Simulation summary

LC-ωPBE-D3(BJ)/SMD//B3LYP-D4 run on H3PO4 + AlCl2(PH2)(H2O) = P(O)(OH)2(OAlCl2(H2O)) + PH3 (aqueous, forward reaction), pure water as a continuum only, non-dissociated solutes at 1 mol/L (remark: checked against only a few measurements) finished: Gibbs free energy of reaction at 25 °C = -115.6 kJ mol⁻¹
harmonic transition-state theory on r²SCAN+rVV10//rev-vdW-DF2 run on reaction Ir(EtCp)(chd)* → Ir(EtCp)* + chd* on Ir(111) precovered with 5.6 CO per nm², 1.61 nm² cell, chd: 1,3-cyclohexadiene (remark: the same calculation in rev-vdW-DF2 missed its lab check on clean surfaces' barriers; the barrier may be too high, as the path starts above the reactants' lowest state; any barrier to entering the layer is left out; DFT didn't follow the whole path; may be too fast, as any rise to the separated fragments isn't counted) finished: decadic logarithm of the reactive sticking coefficient at 300 °C in the absence of blocking by the layer = -4.2
DD-r²SCAN run on baddeleyite (ZrO2), Pt_{Zr}, total magnetic moment 1 μB for q = -1 and 0 μB for q = -2, metastable configuration at q = -1 (remark: one charge is never the lowest (negative U); such values missed their lab check) finished: vertical emission energy for radiative capture of an electron by the defect in charge state -1 = 2.25 eV, vertical electron photoionization energy of the defect in charge state -2 = 4.38 eV
rev-vdW-DF2 run on O2 on the Al-terminated (100) surface of NiAl (remark: some starts fell apart, so it may be short-lived) finished: minimum adsorbate–surface O–Al distance = 1.79 Å, O–O bond distance in the adsorbate = 1.48 Å
HSE06 on r²SCAN geometries run on amorphous In-Zn oxide (In:Zn = 5:1), O atom (bonded to 4 In; 3.59 Å from the defect) at an O vacancy (charge +2; the missing O was bonded to 3 In; nearest metals In at 2.1 Å, In at 2.1 Å, In at 2.7 Å, Zn at 3.0 Å and In at 3.8 Å) (remark: such values missed their lab check; a learned potential made the glass) finished: ¹⁷O NMR quadrupolar coupling parameter C_Q = -1.90 MHz
ωB97M-V/SMD//B3LYP-D4 run on the aqueous oxidation of the Ge-Ge bond of GeH(OH)2-GeH3 (a cluster model of germanium) by H2O2 with HF, 3 further explicit waters, etchant at 1 mol/L, its parts already together, multistep oxidation (remark: this method missed its lab check) finished: ΔE_el(separated reactants → product complex) = -423.1 kJ mol⁻¹
PBE0-D3(BJ)//ωB97X-D3(BJ) run on the product complex of the gas-phase ligand exchange InCl3 + SiH(CH3)3 → InHCl2 + SiCl(CH3)3, singlet (remark: not checked against measurements) finished: enthalpy minus the summed enthalpies of the isolated reactants, all at 298 K = -75.0 kJ mol⁻¹
rev-vdW-DF2 run on the reaction (CH3)3CNH2* → CH3C(CH2)(CH3)NH2* + H* on Ru(0001) precovered with 1.3 cod per nm², 1.59 nm² cell, cod: 1,5-cyclooctadiene finished: breaking C-H bond distance at the TS = 1.54 Å, absolute value of the transition-state imaginary frequency, frozen slab = 993 cm⁻¹, net Bader charge on the adsorbate in the activated complex = -0.11 e, zero-point energy contribution to the forward activation barrier = -0.17 eV
r²SCAN on HSE06 geometries run on diamond cubic Si (Fd-3m), Au on Si's site next to Ga on Si's site, charge -1, spin 1/2, about Cs symmetry, nucleus: Si with 3 Si at 2.32 to 2.37 Å and 1 Au at 2.39 Å, with the most spin, mean of 2 alike finished: integrated spin magnetization in the atom's Voronoi volume = 0.184 electrons
r2SCAN run on amorphous In-Ga oxide (In:Ga = 1:2), O atom (bonded to 1 In and 2 Ga at 1.91 to 2.15 Å), defect-free, quenched sample 5 (remark: such values missed their lab check; a learned potential made the glass) finished: ¹⁷O NMR quadrupolar coupling parameter C_Q = 3.38 MHz, asymmetry parameter η of the electric field gradient tensor = 0.84
r2SCAN run on near-interface N vacancy in SiO2/GaN(1-100), 0.5 Å into the GaN from interface 1, total charge +1, reaction: the N vacancy + H2 → 2 H on its cations (remark: one path at one site in one model; may include a change elsewhere in the stack; only one step of a longer route, starting from an intermediate; only H's modes are counted; not checked against measurements) finished: ZPE correction to the forward barrier (H) = -0.050 eV, ΔZPE of the forward barrier for D = -0.035 eV, ΔZPE of the reverse barrier with hydrogen = -0.050 eV, zero-point correction to the reverse barrier with deuterium = -0.036 eV, zero-point energy of the products minus that of the reactants, with hydrogen = 0.000 eV, zero-point energy correction to the reaction energy, with deuterium = 0.000 eV
PBE0-D3(BJ)/SMD//B3LYP-D4 run on the aqueous cleavage of the Ti-N bond of Ti(NH2)3-NHTi(NH2)3 (a cluster model of a nitrogen-rich nitride of Ti) by HF2⁻, 3 further explicit waters, etchant at 1 mol/L, an alternative to the lowest path found, a path on which the metal first binds the new group (remark: this method missed its lab check; the metal has fewer neighbors than in many solids, so may react far more easily than its film; the metal may hold too few waters; ωB97M-V's barriers on metals are below measured ones; forms with a further bridge, which can be much lower, were left out) finished: Gibbs free energy barrier at 25 °C (largest rise from the reactants or any preceding minimum) = 55.0 kJ mol⁻¹